r2SCAN+rVV10 gives the band of the O-H stretch of weakly hydrogen-bonded OH bonded to Si (one mode per cell) at the reacting site before the step Ge-O-H* + Hf(NMe2)4 → Ge-O-Hf(NMe2)3* + HNMe2 (earlier: GeCl4 binds at O-H and loses Cl as HCl, then H2O replaces the grafted group's Cl with OH, releasing HCl (three times)) on (101) surface of α-cristobalite SiO₂ with 4.9 Q³ silanols/nm² (cell covering 1.6 square nanometres) (remark: such values missed their lab check in r2SCAN+rVV10) a band position (harmonic approximation) of 3754 1/cm and a harmonic band position after H → D exchange of 2734 1/cm.
DFT-PBEsol gives the band of the wag of GeH2 bonded to Ge (mixed with the rock of GeH2 bonded to Ge; the lower in wavenumber of 2 such; one mode per cell) at the reacting site after the step Ge2H6(g) → Ge2H5* + H* (at the two atoms of one dimer (bare Ge and bare Ge)) on clean (2 × 1) Si(001) surface (cell covering 2.4 square nanometres) (remark: the product may have lower forms) a band position (harmonic approximation) of 468 1/cm.
rev-vdW-DF2 predicts that the band of the rock of CH3 bonded to Si (the highest in wavenumber of 4 such; 3 modes per cell) at the reacting site after the step N-H* + SiMe3(NMe2) → N-SiMe3* + HNMe2 on Si₃N₄ (amorphous, surface NH₂: 4.3 nm⁻², surface NH: 4.3 nm⁻²) (cell covering 1.2 square nanometres) (remark: such values missed their lab check in r2SCAN+rVV10; one small patch, and a learned potential made the glass; the product may have lower forms) has an intensity-weighted mean harmonic frequency of 836 1/cm.
r2SCAN+rVV10 predicts that the band of the Zr-F stretch of F bonded to two Zr (mixed with the antisymmetric Zr-F stretch of F bonded to three Zr; the lower in wavenumber of 2 such; 3 modes per cell) on fluorinated monoclinic ZrO2(-111), with 18.0 F per nm² (cell covering 1.3 square nanometres) (remark: such values missed their lab check in r2SCAN+rVV10; less sure, as it couples to atoms that were held) has an intensity-weighted mean harmonic frequency of 464 1/cm.
r2SCAN+rVV10 gives the band of the O-H stretch of hydrogen-bonded OH bonded to Ga and In (one mode per cell) at the reacting site before the step O-H* + WF6 → O-WF5* + HF on amorphous InGaZnO4 with 6.9 OH per nm² (1.2 nm² cell) (remark: such values missed their lab check in r2SCAN+rVV10; one small patch, and a learned potential made the glass) a band position (harmonic approximation) of 3369 1/cm and a harmonic band position after H → D exchange of 2458 1/cm.
PBEsol at r2SCAN's lattice predicts that the Be_Ga-Liᵢ associate in zinc-blende gallium arsenide (F4̄3m) (charge 0, C3v symmetry, local vibrational mode: the 3rd highest of 4, 2-fold degenerate) (remark: may depend on the cell's size and k-points) has a harmonic wavenumber ν̃ of 353 1/cm.
DFT-PBEsol predicts that the band of the umbrella of CH3 bonded to three Mo (mixed with the antisymmetric deformation of CH3 bonded to three Mo; one mode per cell) at the reacting site after the step OMe* → O* + CH3* (earlier: OMe is adsorbed alone) on clean (110) surface of molybdenum (cell covering 1.1 square nanometres) (remark: such values missed their lab check in r2SCAN+rVV10; the product may have lower forms) has a band position (harmonic approximation) of 1260 1/cm.
r2SCAN+rVV10 predicts that the band of the Al-C stretch of CH3 bonded to Al (mixed with the rock of CH3 bonded to Al; one mode per cell) at the reacting site after the step AlMe3 → AlMe2* + Me* on Ru(0001) with 0.25 ML of O in hcp hollows, (2×2) (cell covering 1.0 square nanometres) (remark: such values missed their lab check in r2SCAN+rVV10; the product may have lower forms) has a band position (harmonic approximation) of 672 1/cm.
rev-vdW-DF2 gives the band of the torsion of OH2 bonded to Al (mixed with the Al-O stretch of OH bonded to Al; one mode per cell) on AlN(0001) covered by 3/4 ML OH + 1/4 ML H₂O at Al atop sites (cell covering 1.0 square nanometres) (remark: the slab has an unscreened polarization field) a band position (harmonic approximation) of 750 1/cm.
rev-vdW-DF2 predicts that the band of the bend of OH bonded to two Hf (the higher in wavenumber of 2 such; one mode per cell) at the reacting site after the step O-H* + SiMe3(NMe2) → O-SiMe3* + HNMe2 on amorphous HfO₂ with 6.7 OH/nm² (cell covering 1.2 square nanometres) (remark: such values missed their lab check in r2SCAN+rVV10; one small patch, and a learned potential made the glass; the product may have lower forms) has a band position (harmonic approximation) of 959 1/cm.
RPBE at r2SCAN's lattice predicts that the Si_Ga-Fᵢ associate in wurtzite gallium nitride (charge 0, Cs symmetry, local vibrational mode: the 3rd highest of 10 found about its light atoms) (remark: further local modes may be missing; may lie within the host's longitudinal optical band) has a harmonic wavenumber ν̃ of 768 1/cm.
DFT-PBEsol predicts that the band of the rock of CH3 bonded to Si (mixed with the antisymmetric Si-C stretch of CH3 bonded to Si; the 2nd highest in wavenumber of 3 such; 2 modes per cell) at the reacting site after the step SiHMe3 → SiMe3* + H* on clean (111) surface of iridium (cell covering 1.0 square nanometres) (remark: such values missed their lab check in r2SCAN+rVV10; the product may have lower forms) has an intensity-weighted mean harmonic frequency of 705 1/cm.